Computed values

A free-standing 2D crystal of S4SnZr (in-plane uniaxial ε = +3%, ⊥ shortest lattice translation, other dimensions kept constant) was studied in HSE06@PBE, where its E_vac − E_CBM equals 6.07 eV.
Within PBEsol, a free-standing 2D crystal of OSSn2 (remark: doubtful) is found to have an E_vac − E_CBM of 3.66 eV.
A free-standing 2D crystal of SSb2SeTe was studied in PBE+D3(BJ) (remark: doubtful), where its E_vac − E_CBM equals 3.90 eV.
A free-standing 2D crystal of BiSb5Te9 was studied in WC, where its E_vac − E_CBM equals 4.28 eV.
A free-standing 2D crystal of HfS6Zr2 (uniaxial strain εyy = +0.75%, y in-plane and ⊥ shortest lattice vector) was studied in PBEsol, where its E_vac − E_CBM equals 5.30 eV.
A free-standing 2D crystal of PPbTe3 was studied in LDA, where its E_vac − E_CBM equals 4.29 eV.
A sheet of In4TeSe2S was studied in HSE06 (remark: doubtful), where its E_vac − E_CBM equals 3.83 eV.
Within PBE+D4, a free-standing 2D crystal of gallium(II) sulfide (uniaxial strain εyy = +1.5%, y in-plane and ⊥ shortest lattice vector) is found to have an E_vac − E_CBM of 3.86 eV.
A sheet of WTe2 (+1.6% uniaxial strain in its plane, at right angles to a shortest lattice vector) was studied in r²SCAN+rVV10, where its E_vac − E_CBM equals 3.82 eV.
A free-standing 2D crystal of Se4SnZr (in-plane εxx = εyy = +0.75%) was studied in HSE06, where its E_vac − E_CBM equals 6.07 eV.
A free-standing 2D crystal of zirconium diselenide (uniaxial strain εxx = -2.4%, x ∥ shortest lattice vector) was studied in PBE0@PBE, where its E_vac − E_CBM equals 4.49 eV.
Within PBEsol, a sheet of Bi2OTe2 is found to have an E_vac − E_CBM of 4.53 eV.
Within HSE03, a free-standing 2D crystal of germanium telluride is found to have an E_vac − E_CBM of 3.37 eV.
A free-standing 2D crystal of MoO6W (uniaxial strain εxx = +1.5%, x ∥ shortest lattice vector) was studied in rev-vdW-DF2 (remark: doubtful), where its E_vac − E_CBM equals 7.34 eV.
A sheet of TeI (+0.75% biaxial strain in its plane) was studied in PBEsol, where its E_vac − E_CBM equals 4.63 eV.
A sheet of MoSeTe was studied in PBE (remark: doubtful), where its E_vac − E_CBM equals 3.52 eV.
Within HSE06, a free-standing 2D crystal of tin monoxide (keeping the CdO lattice) is found to have an E_vac − E_CBM of 2.92 eV.
Within PBE, a free-standing 2D crystal of F6SnZr (in-plane εxx = εyy = +0.5%) is found to have an E_vac − E_CBM of 2.06 eV.
A free-standing 2D crystal of Br6CdGe was studied in HSE06, where its E_vac − E_CBM equals 5.06 eV.
Within PBEsol, a free-standing 2D crystal of HfS4Sn is found to have an E_vac − E_CBM of 6.26 eV.
Within PBE+D3(BJ), a free-standing 2D crystal of bismuth selenide is found to have an E_vac − E_CBM of 5.18 eV.
Within rev-vdW-DF2, a free-standing 2D crystal of Ge2SeSn2Te3 (in-plane εxx = εyy = -0.8%) (remark: doubtful) is found to have an E_vac − E_CBM of 3.73 eV.
Within rev-vdW-DF2, a sheet of Sn2Pb2S3Te (remark: doubtful) is found to have an E_vac − E_CBM of 2.99 eV.
A free-standing 2D crystal of In3SbSe6 was studied in PBE (remark: doubtful), where its E_vac − E_CBM equals 5.14 eV.
A free-standing 2D crystal of GaIn3Se4 was studied in PBEsol (remark: doubtful), where its E_vac − E_CBM equals 4.38 eV.
Within PBE, a free-standing 2D crystal of Bi2SSeTe (remark: doubtful) is found to have an E_vac − E_CBM of 4.62 eV.
Within PBE, a sheet of SiSe2 is found to have an E_vac − E_CBM of 5.19 eV.
A free-standing 2D crystal of As2Bi2SeTe5 (keeping the Bi2Sb2SeTe5 lattice) was studied in optB86b-vdW (remark: doubtful), where its E_vac − E_CBM equals 4.75 eV.
A free-standing 2D crystal of GST124 was studied in r2SCAN (remark: doubtful), where its E_vac − E_CBM equals 4.19 eV.
Within HSE06@PBE, a free-standing 2D crystal of BiSbTe3 is found to have an E_vac − E_CBM of 4.23 eV.
Within AM05, a free-standing 2D crystal of PtSe4Zr is found to have an E_vac − E_CBM of 4.80 eV.
A free-standing 2D crystal of tin disulfide was studied in HSEsol, where its E_vac − E_CBM equals 4.98 eV.